DFT results

Within r²SCAN, SnGeSeTe [R3m] is found to have a computed widest gap near the Fermi level of 0.567 eV and a computed gap between filled and empty levels of 0.567 eV.
Within AM05, a neutral vacant Rh site in RhCu4 [I4/m] (Rh-rich environment, 30 atoms per supercell) (remark: doubtful: it includes the strain energy of another functional's geometry) is found to have a formation energy of 1.32 eV.
Within PET-OMat-S (machine-learned potential), Hf substituting for Nb in Nb2Cu3Al [P63/mmc] (1 in 12) is found to have a substitution energy of -0.24 eV.
Zr at the Nb position in HfTaNb [P3m1] (substitution level 1/9) was studied in MS1 (remark: doubtful: it includes the strain energy of another functional's geometry), where its substitution energy equals 0.33 eV.